BEEF-vdW gives tetragonal Y$_{8}$Ni$_{4}$AlGa$_{3}$ (No. 139) (remark: doubtful: it includes the strain energy of another functional's geometry) an energy of mixing from Y2NiGa and Y2NiAl in the P4/mmm structure of 1.656 meV/atom.